Calculated properties

Cs₂F₆LiLu (space group Fm3̄m) / HSE06 / theoretical electronic band gap 9.41 eV
Cs10Fe2O3Se5 (space group P-3m1) / r2SCAN+rVV10 / average volume per atom 38.0 Å3/atom
Cs₂Hg₃Li₂S₅ (space group Cm) / HSE06 / theoretical electronic band gap 1.84 eV
Au₄FK₅O₈ (space group P4/m) / r2SCAN / net spin moment 0.00 μ_B/atom
Ba₂CoO₆Sb (space group P4/mmm) / r2SCAN / net spin moment 0.00 μ_B/atom
Al₂CuPS₂ (space group I4̄m2) / r2SCAN+rVV10 / mass density 3.11 g/cm3 / atomisation energy per atom 4.42 eV atom⁻¹
CuI₅TeW₃ (space group P1̄) / r2SCAN / net spin moment 0.00 μ_B/atom
AlTi₂W (space group Fm3̄m), compare: structure / PBEsol against the same structure / PBEsol energy relative to the lower-energy structure in its trial report 36 meV atom⁻¹